First-principles data

When Ga4ScYN6 in Cm (+1.2% biaxial strain in the (001) plane) is calculated with PBE (remark: doubtful), the hole mass (harmonic mean over directions) is 2.224 m_e.

We ran mBJ on LiBS2 in R3m and found that its hole mass (harmonic mean over directions) is 0.938 m_e.

We ran PBEsol on hexagonal LiO (+1% uniaxial strain along [11-20], other dimensions held) (remark: doubtful) and found that its hole mass (harmonic mean over directions) is 2.691 m_e.

We ran r2SCAN on CoLiOSe in R3m (at 1.5 GPa) and found that its hole mass (harmonic mean over directions) is 3.364 m_e.

When Mg2CaSb2 in P-3m1 (on the lattice of CaMg2Bi2) is calculated with PBEsol, the hole mass (harmonic mean over directions) is 0.198 m_e, the shear modulus (Hill average) is 24.28 GPa, the Young's modulus (Hill average) is 58.72 GPa, the elastic constant C11 is 69.91 GPa and the elastic constant C12 is 21.39 GPa.

When GeSi4 in R3m (+1.5% biaxial strain in the (0001) plane) is calculated with GFN1-xTB (tight binding), the hole mass (harmonic mean over directions) is 0.300 m_e, the energy relative to the unstrained cell is 5.295 meV/atom and the mean in-plane stress, positive in tension is 2.449 GPa.

When Sc2InAlN4 in P2/m is calculated with revTPSS (remark: doubtful), the hole mass (harmonic mean over directions) is 0.446 m_e.

When InGa3Al2P6 in P3m1 is calculated with r2SCAN, the hole mass (harmonic mean over directions) is 0.371 m_e.

When ordered In1.5Al0.5O3 in R3 (+1.5% biaxial strain in the (11-20) plane) is calculated with PBEsol (remark: doubtful), the hole mass (harmonic mean over directions) is 2.310 m_e.

We ran GLLB-SC on MgGeO2 in P4mm (at 6 GPa) and found that its hole mass (harmonic mean over directions) is 0.871 m_e.

We ran PBEsol on Mg5HgSTe2Se3 in Cm (-1.2% biaxial strain in the (100) plane) and found that its hole mass (harmonic mean over directions) is 0.429 m_e, its energy relative to the unstrained cell is 1.439 meV/atom and its mean in-plane stress, positive in tension is -0.672 GPa.

We ran PBE on InB2AlN4 in P-4m2 (remark: doubtful) and found that its hole mass (harmonic mean over directions) is 0.657 m_e.

When Mg3Zn3SSe5 in P3m1 is calculated with RPBE, the hole mass (harmonic mean over directions) is 0.476 m_e.

When MgB2ZrO6 in R-3 (-2.25% biaxial strain in the (0001) plane, other dimensions held) is calculated with GLLB-SC, the hole mass (harmonic mean over directions) is 2.539 m_e.

We ran PBE on a two-dimensional (2D) nanosheet of Hf3S4Se2 (+1% uniaxial strain in its plane, at right angles to a shortest lattice vector, other dimensions held) and found that its hole mass (harmonic mean over directions) is 0.220 m_e, its energy relative to the unstrained cell is 0.844 meV/atom and its uniaxial stress, positive in tension is 0.748 N/m.

When Y2La4O9 in R3 (+1% biaxial strain in the (0001) plane, other dimensions held) is calculated with PBEsol (remark: doubtful), the hole mass (harmonic mean over directions) is 3.028 m_e.